The H interstitial (Hᵢ) in β-Ga₂O₃ (charge +1, Cs symmetry) was studied in RPBE at r2SCAN's lattice, where its H–O bond length at the defect equals 1.072 Å and its H···O distance from the defect H atom to the nearest acceptor it points toward equals 1.413 Å.

The etch step (*N)2(*NH)Si(NH2) + HF(g) + HF(g) → (*N)(*NH)SiF(NH2) + *NH + HF(g) (HF breaking the Si-N back bond (to *N), with a second HF as the proton's relay) on amorphous Si₃N₄ functionalized with NH₂ (4.3/nm²) and NH (4.3/nm²) (at the Si that starts bonded to N at 1.71, N at 1.71, N at 1.81 and N at 1.85 Å, whose 1.81 Å bond breaks, 1.16 nm² cell) was studied in transition-state theory on r2SCAN+rVV10 (remark: this method missed its lab check on barriers; a higher saddle may lie on the way; a lower adsorbed state, with the proton already passed, may exist; a proton is already shared or passed in the adsorbed state; its edge-sharing tetrahedra may be unusually reactive; one patch of a glass that a learned potential made; one site of one small amorphous model; the surface is metastable, as it has a lower form), where its log10 of the forward rate constant (s⁻¹) at 25 °C, starting from the adsorbed reactant equals -13.5, its log10 of the forward rate constant (s⁻¹) at 250 °C, starting from the adsorbed reactant equals -2.3 and its log10 of the forward rate constant (s⁻¹) at 600 °C, starting from the adsorbed reactant equals 3.6.

An O atom (bonded to 1 In, 1 Ga and 1 Zn; to 1 In, 1 Ga and 2 Zn without the defect; 3.60 Å from the defect) at an O vacancy (charge +2; the missing O was bonded to 1 Ga and 3 Zn; nearest metals Zn at 2.2 Å, Ga at 2.5 Å, Zn at 2.6 Å, Zn at 2.7 Å and Zn at 3.4 Å) in amorphous In-Ga-Zn oxide (In:Ga:Zn = 1:3:6) was studied in r2SCAN (remark: such values missed their lab check; a learned potential made the glass), where its ¹⁷O QCC (C_Q) equals 4.59 MHz and its quadrupolar asymmetry parameter η_Q equals 0.73.

Within r2SCAN, the 96 O atoms in underdense amorphous InGaZnO₄ of density 5.53 g/cm³ (defect-free, quenched sample 8) (remark: such values missed their lab check; a learned potential made the glass) is found to have a mean absolute C_Q(¹⁷O) (all sites) of 3.99 MHz, a magnitude of the ¹⁷O quadrupole coupling constant C_Q averaged over the 57 atoms with 3 metal nearest neighbors of 4.94 MHz and a magnitude of the ¹⁷O quadrupole coupling constant C_Q averaged over the 39 atoms with 4 metal nearest neighbors of 2.60 MHz.